{"compound": "amorphous InGaZnO₄ cooled from the melt at 270 K/ps", "system": "Zn atom (neighbours O at 1.86, 1.90 and 2.00 Å; nearest metal Ga at 3.03 Å; 2.63 Å from the defect) at interstitial H (charge +1; as a hydroxyl; nearest metals Zn at 2.4 Å, Zn at 2.6 Å, In at 2.7 Å, Ga at 3.0 Å and In at 3.0 Å)", "method": "r2SCAN", "remark": "such values missed their lab check; a learned potential made the glass; includes a lasting rearrangement of the glass", "quadrupole coupling C_Q of ⁶⁷Zn [MHz]": 47.4, "field-gradient asymmetry η": 0.57}
{"compound": "hydroxylated (101) face of α-cristobalite SiO₂ with 4.9 OH nm⁻² present as single silanols", "system": "band of the antisymmetric C-H stretch of CH3 bonded to C (2 modes per cell) at the reacting site after the step O-H* + Si(nPr)Cl3 → O-Si(nPr)Cl2* + HCl, slab model with a cell area of 1.6 nm²", "method": "r2SCAN+rVV10", "remark": "the product may have lower forms", "mean length of the stretching bonds [Å]": 1.094, "Cartesian force constant between the bond's two atoms (along the bond) [eV/Å²]": 29.7}